{"compound": "Mn2FeRhSi", "space_group": "P2_1", "system": "element: N", "method": "the filling of voids (a learned potential's choice of filling)", "nitrogen uptake in atoms per formula unit": 0.5}